DFT results

AlN, layered hexagonal, buckling suppressed by constraint, cation-site dopants Mg (8.33%) and Zr (8.33%), ε_xx = ε_yy = -2% referred to the wurtzite phase's (0001) plane, one SQS realization, Al40Mg4Zr4N48
functional: DFT-LDA
remark: not checked against measurements
cell length a: 3.095 Å
c-axis lattice constant: 4.545 Å

rock salt AlN with Li on 2.08% of the cation sites and Si on 4.17% of the cation sites, stress-free, one quasi-random Al45Si2LiN48 cell
functional: DFT-LDA
remark: not checked against measurements
cell length a: 4.007 Å

rutile TiO2 with 2 In for Ti and 1 Mo for Ti in 16 formula units, lowest arrangement found, stress-free, space group P1, the ideal rutile cell's axes a ≤ b
functional: DFT (PBEsol)
remark: not checked against measurements; the rutile cell can't hold a distortion that may lower it
a-axis length: 4.643 Å
cell parameter along the b axis: 4.655 Å
c lattice parameter: 2.992 Å
volume per f.u.: 32.33 Å³
largest deviation of α, β or γ from 90°: 0.9 degrees

layered hexagonal (held flat) AlN with Mg on 12.5% of the cation sites and Zr on 12.5% of the cation sites, with the dopants filling whole columns along c, fully relaxed Al36Mg6Zr6N48 supercell
functional: DFT-LDA
remark: not checked against measurements
cell length a: 3.353 Å
c-axis lattice constant: 4.266 Å

polar orthorhombic (Pca21) ZrO2 with Al on 6.25% of the cation sites and H on 3.12% of the anion sites, cell and ions relaxed to zero stress, single Zr30Al2O62H2 SQS cell
functional: r2SCAN+rVV10
remark: not checked against measurements
cell length a: 5.268 Å
unit-cell edge b: 5.033 Å
c-axis lattice constant: 5.044 Å

AlSb (F-43m)
functional: DFT (PBEsol)
cell length a: 6.158 Å
experimental value: a = 6.136 Å (sphalerite, 298 K)

perovskite-structured KNbO3, (110) thin film at a biaxial misfit strain of -2%, Amm2 symmetry, a ≤ b in pseudocubic notation
functional: DFT-LDA
remark: not checked against measurements
a-axis length: 3.961 Å
cell parameter along the b axis: 3.961 Å
c lattice parameter: 3.885 Å
volume per f.u.: 60.91 Å³
average cation–anion–cation bond angle between linked octahedra: 172.7 degrees
largest deviation of α, β or γ from 90°: 2.2 degrees

wurtzite-structure ZnO with 4.17% cation-site occupancy by cerium and 4.17% charge-compensating metal-site vacancies, cell and ions relaxed to zero stress, single Zn44Ce2O48 SQS cell
functional: DFT (r2SCAN)
remark: not checked against measurements
cell length a: 3.228 Å
c-axis lattice constant: 5.246 Å

magnesium-doped cubic rocksalt AlN (6.25% of cation sites) with a compensating nitrogen deficiency of 2.08% of the N sites, cell and ions relaxed to zero stress, single Al45Mg3N47 SQS cell
functional: DFT (r2SCAN)
remark: not checked against measurements
cell length a: 4.062 Å

Ba-substituted rocksalt CaO (4 Ba_Ca per 16-f.u. cell), single stress-free SQS cell, P1, axes a_pc ≤ b_pc ≤ c_pc
functional: DFT (PBEsol)
remark: not checked against measurements
a-axis length: 4.922 Å
cell parameter along the b axis: 4.974 Å
c lattice parameter: 5.021 Å
volume per f.u.: 30.73 Å³
largest deviation of α, β or γ from 90°: 0.8 degrees

16-formula-unit rock-salt MgO supercell with 1 Al_Mg and 1 N_O, lowest-energy configuration found, zero stress, space group I4mm, pseudocubic axes with a ≤ b ≤ c
functional: DFT (PBEsol)
remark: not checked against measurements
a-axis length: 4.204 Å
cell parameter along the b axis: 4.208 Å
c lattice parameter: 4.208 Å
volume per f.u.: 18.61 Å³

layered hexagonal (held flat) Al0.75Sc0.25N with Hf on 4.17% of the cation sites and C on 4.17% of the anion sites, stress-free, one quasi-random Al34Sc12Hf2C2N46 cell
functional: DFT (r2SCAN)
remark: not checked against measurements
cell length a: 3.415 Å
c-axis lattice constant: 4.318 Å